Compound & Space group & System & experiment & Theory & Result \\
\hline
monoclinic Bi2BrO5Ta & C2/m & - & - & r2SCANh & calculated energy gap 2.8 eV \\
tetragonal copper chromium oxide (Cu2CrO5) & I41/a & - & - & r2SCAN & density 4.72 g/cm^3; cohesive energy (E_coh) 4.40 eV atom⁻¹ \\
SrCaSnS4 & Ama2 & - & - & HSE06 & calculated minimum direct band gap 3.63 eV \\
triclinic lead mercury fluoride (PbHgF8) & P-1 & - & - & HSE06 & calculated minimum direct band gap 1.34 eV \\
chalcopyrite BCuSe2 & I-42d & - & - & HSE06, on the structure from HSEsol, of the electrons alone, at long wavelengths & HSE06 refractive index 2.793; HSE06 birefringence 0.031 \\
tetragonal Gd-Pd-In-Sn compound Gd2Pd4InSn & P4/mmm & - & - & PBE & magnetic moment per atom 0.0 μ_B/atom \\
tetragonal magnesium nickel oxide (MgNiO2) & P4/mmm & double counting: following, kelvin: 600 & - & PBEsol+DMFT at 600 K, paramagnetic & DMFT band gap in the paramagnetic phase 4.5 eV; largest PM-state long-lived site magnetic moment along one axis calculated with DMFT 1.9 Bohr magnetons; largest single-axis instantaneous local moment from dynamical mean-field theory 1.91 Bohr magnetons \\
cubic ytterbium hexaboride (YbB6) & Pm-3m & - & density 5.53 g/cm³ (300 K, X-ray) & PBE & density 5.64 g/cm^3; energy relative to competing phases -52 meV per atom; cohesive energy (E_coh) 6.01 eV atom⁻¹; total DOS at the Fermi energy 0.26 per eV per atom \\
rhombohedral sodium cobalt fluoride (NaCoF3) & R-3c & - & - & r2SCAN+U & formation energy per atom -2.6 eV atom⁻¹ \\
Sr2CrOsO6 & R-3 & element: Os & - & PBEsol+U+V & average linear-response Hubbard U 4.24 eV; mean linear-response V (metal–ligand) 1.22 eV; fraction of d character at the top of the valence band in PBEsol+U+V 32 % \\
orthorhombic diyttrium tritelluride (Y2Te3) & Cmcm & - & - & r2SCAN & calculated minimum direct band gap 0.70 eV \\
monoclinic lanthanum gold oxide (La3AuO6) & P2/m & - & - & r2SCAN & density 7.59 g/cm^3; energy relative to competing phases -20 meV per atom; cohesive energy (E_coh) 6.14 eV atom⁻¹ \\